Computed values

r²SCAN, static, by perturbation theory run on monoclinic Li2SiS3 in Cc, #9 finished: maximum static SHG coefficient for parallel polarizations = 7.07 pm/V, powder-averaged static SHG coefficient = 4.70 pm/V
r²SCAN, static, by perturbation theory run on tetragonal RbLaSi(CN2)4 in I-4, #82 finished: maximum static SHG coefficient for parallel polarizations = 0.65 pm/V, powder-averaged static SHG coefficient = 0.48 pm/V
r²SCAN, static, by perturbation theory run on monoclinic Ga3SiCN3 in Pm, #6 finished: maximum static SHG coefficient for parallel polarizations = 6.34 pm/V, powder-averaged static SHG coefficient = 4.202 pm/V